crystal & space group & case & theory & remark & result \\
\hline
Mg1 O8 Ta2 Zr1 & P2, no. 3 & neutral Ta vacancy (site 1 of 2), 24-atom cell, from the pure elements & DFT (r2SCAN) & - & ΔEf 18.52 eV \\
Ca1 O1 S1 Sr1 & I4₁md, no. 109 & - & DFT (r2SCAN) & - & volume per atom 20.8 Å3/atom \\
As3 Au6 Cs2 Rb4 Sb1 & Pm, no. 6 & - & DFT (PBEsol) & doubtful & hole effective mass (harmonic mean over directions) 0.562 mₑ \\
(001) O4 Ti1 V1 surface & C2/m, no. 12 & 6.2 Å film & DFT (PBEsol) & - & net magnetization 0.13 μB per atom \\
rock-salt zirconium monoarsenide & - & - & DFT (PBEsol) & - & D(E) averaged from about 0.4 eV below to about 0.4 eV above EF 0.512 states/eV per atom; maximum zone-centre vibrational frequency of the computational cell 242.2 1/cm \\
(100) Ag2 Ge1 Mg1 S4 surface & I4̄, no. 82 & 8.5 Å film & DFT (r2SCAN) & - & ionization energy 6.23 eV \\
S2 Sn1 Te2 Zr1 & P3̄m1, no. 164 & neutral antisite S on the Sn sublattice, 24-atom cell & r2SCAN+D3(BJ) & - & average outward displacement of the defect's nearest neighbors -0.128 angstrom; displacement d_max of the most displaced host atom 0.135 angstrom \\
I1 Mo2 S1 Se6 Ta2 & Pm, no. 6 & close pair & HSE06+D3(BJ) & doubtful: it includes the strain energy of another functional's geometry & pair binding energy (negative = bound) 0.124 eV \\
Mo2 Se2 Te4 W1 & P6̄m2, no. 187 & neutral Mo vacancy, 36-atom cell, from the pure elements & MACE-MPA-0 (machine-learned potential) & doubtful: it includes the strain energy of another functional's geometry & ΔEf 2.40 eV \\
(0001) Au2 In3 surface & P6₃/mmc, no. 194 & 19.9 Å film & DFT (r2SCAN) & - & γ_surf 0.70 J/m^2 \\
In2 Mn1 S2 Se2 & Cm, no. 8 & Mn-site Bi, 1 in 4 & DFT (PBEsol) & - & a-axis lattice constant 6.949 angstrom; unit-cell parameter b 4.079 angstrom; length of lattice vector c 12.61 angstrom; mean distance between the dopant and its 5 nearest neighbours 2.803 angstrom; atomic volume change ΔΩ/Ω0 5.966 % \\
SiN2 & Pa-3 & As substituting for N, 1 in 16 & TASK & - & calculated widest DOS gap near the Fermi level EF 4.287 eV; calculated electronic gap between occupied and empty levels 4.287 eV \\